Calculated properties

Within r2SCAN, CuAgP4 in Pc is found to have a cell volume per atom of 17.6 Å³ per atom.

NaAgCu₂O₄ in P-1, No. 2 was studied in r2SCAN+U, where its cell volume per atom equals 11.4 Å³ per atom.

Within r2SCAN, Lu₂Ta₃N₄ in I4/mmm, No. 139 is found to have a cell volume per atom of 12.6 Å³ per atom.

CaC6 in P6/mmm was studied in r2SCAN, where its cell volume per atom equals 10.4 Å³ per atom.

Re₆OsPt in P-6m2, No. 187 was studied in r2SCAN, where its cell volume per atom equals 14.6 Å³ per atom.

AuGaO₂ in P6₃/mmc, No. 194 was studied in r2SCAN+rVV10, where its cell volume per atom equals 11.9 Å³ per atom.

Within r2SCAN, KAg₃Au₂ in P6/mmm, No. 191 is found to have a cell volume per atom of 21.7 Å³ per atom.

Within r2SCAN+U+rVV10, Na₂Ni₃O₇ in P-1, No. 2 is found to have a cell volume per atom of 10.6 Å³ per atom.